amorphous Ti0.50Si0.50 contact on Si (wide sample 4) with Se in place of the Si atom at site 5 in the film (adjacent to 6 Ti and 2 Si)
functional: r²SCAN (VASP, relaxed)
E_seg relative to the bulk: -1.96 eV
electron Schottky barrier shift ΔφBn: 0.0195 eV
volume increase due to the dopant: 4.41 Å3

(11-23) GB in ruthenium missing its loosely packed atom
functional: PET-MAD (a learned potential)
per-defect segregation energy: -1.82 eV
γGB: 1.88 J m-2
grain boundary excess volume: 0.280 angstrom